{"formula": "thermal ALD of MoSi2 by sequential MoF6 and then SiH3Cl exposures on Mo/Si-terminated tetragonal-phase MoSi2(110)", "case": "doses: 10 Pa for 2 s then 100 Pa for 10 s, with 5 s purges", "xc": "a mean-field microkinetic model on optB88-vdW//rev-vdW-DF2 (worse than guessing on published processes)", "remark": "this model missed its lab check; some by-products' volatility is assumed; saturation is unsure, as dense layers rebuild the surface; self-limited growth; the amount may depend on the film's assumed reach", "net Mo growth per cycle (100 °C) [atoms/nm²]": 2.2, "net Si growth per cycle (100 °C) [atoms/nm²]": 4.4, "net Mo growth per cycle (200 °C) [atoms/nm²]": 1.9, "net Si growth per cycle (200 °C) [atoms/nm²]": 3.9, "net Mo growth per cycle (300 °C) [atoms/nm²]": 3.2, "net Si growth per cycle (300 °C) [atoms/nm²]": 6.4}